Calculated properties

Within rev-vdW-DF2//r2SCAN+rVV10, the etch step (*O)2Si(OH)2 + HCOOH(g) → (*O)Si(OCHO)(OH)2 + *OH (HCOOH breaking the Si-O back bond) on α-quartz SiO2(0001) with a silanol number of 9.7 OH/nm² (all geminal) (simulation cell of 1.44 nm²) (remark: r2SCAN+rVV10 missed its lab check on barriers) is found to have an activation energy Ea with respect to the adsorbed reactant state of 2.19 eV, a barrier height relative to the separated reactants of 1.61 eV and an Ea,rev of 0.41 eV. Within RPBE//r2SCAN+rVV10, the reaction N-H* + SiH2(NHtBu)2 → N-SiH2(NHtBu)* + tBuNH2 (first ligand exchange) on β-Si3N4(0001) with 6.0 NH2 and 6.0 NH per nm² (1.50 nm² cell) (remark: r2SCAN+rVV10 missed its lab check on barriers) is found to have an energy barrier measured from the adsorbed state of 1.76 eV, a transition state energy with respect to the isolated reactants of 2.08 eV, a reverse barrier height with respect to the products in their adsorbed state of 1.90 eV and an overall activation energy, largest rise from any state to a later one, with desorption included of 2.08 eV. Within optB88-vdW//r2SCAN+rVV10, the reaction Ru(dmpd)2 → C14H21Ru* + H* (by C-H scission; Ru(dmpd)2 = bis(2,4-dimethylpentadienyl)ruthenium) on amorphous WO3 with 4.1 OH per nm² (a model of tungsten's native oxide) (1.46 nm² cell) (remark: r2SCAN+rVV10 missed its lab check on barriers; a higher saddle may lie on the way; an unconfirmed saddle; one patch of a glass that a learned potential made) is found to have a reaction barrier from the adsorbed state of 2.03 eV and a TS energy relative to separated reactants of 0.68 eV. Within RPBE//r2SCAN+rVV10, the etch step *TiCl2 + *Cl → TiCl3(g) (the Ti is an adatom, and takes Cl from the terrace) on Ti(0001) with a terrace Cl coverage of 5.1 nm⁻² (surface area of 1.19 nm² per cell) (remark: not checked against measurements; a higher saddle may lie on the way; its electronic state is in doubt; r2SCAN+rVV10's magnetism here may be an artefact) is found to have a barrier height of 0.29 eV. Within optB88-vdW//r2SCAN+rVV10, the reaction MoO2Br2 → MoO2Br* + Br* on native oxide of molybdenum, modeled as amorphous MoO3 with 4.1 OH per nm² (A = 1.46 nm² per cell) (remark: r2SCAN+rVV10 missed its lab check on barriers; from a constrained structure, not a true saddle; one patch of a glass that a learned potential made) is found to have a reaction barrier from the adsorbed state of 0.56 eV and a TS energy relative to separated reactants of -0.43 eV. Within optB88-vdW//r2SCAN+rVV10, the reaction O-H* + Ru(dmbd)(CO)3 → O-Ru(CO)3(dmbd·H)* (Ru(dmbd)(CO)3 = tricarbonyl(2,3-dimethylbutadiene)ruthenium) on amorphous TiO2 surface with an OH density of 4.1 nm⁻² (A = 1.46 nm² per cell) (remark: r2SCAN+rVV10 missed its lab check on barriers; a lower path may exist; one patch of a glass that a learned potential made) is found to have a reaction barrier from the adsorbed state of 0.82 eV and a TS energy relative to separated reactants of -0.35 eV. Within r2SCAN+rVV10, the reaction Si-H* + TiCl4 → Si-TiCl3* + HCl (ligand exchange on a hydrogen-ended surface) on dimerized Si0.5Ge0.5(100)-2×1 with one H adsorbed at each end of every dimer (A = 1.22 nm² per surface cell) (remark: not checked against measurements; one random arrangement of the alloy) is found to have an energy barrier measured from the adsorbed state of 1.53 eV, a transition state energy with respect to the isolated reactants of 1.13 eV, a reverse barrier height with respect to the products in their adsorbed state of 0.26 eV and an overall activation energy, largest rise from any state to a later one, with desorption included of 1.53 eV. Within r2SCAN+rVV10, the reaction SiMe3(NMe2) → C5H14NSi* + H* (by C-H scission; SiMe3(NMe2) = (dimethylamino)trimethylsilane) on clean Mo(110) (A = 1.12 nm² per cell) (remark: this method missed its lab check on barriers) is found to have a reaction barrier from the adsorbed state of 0.41 eV and a TS energy relative to separated reactants of -0.92 eV.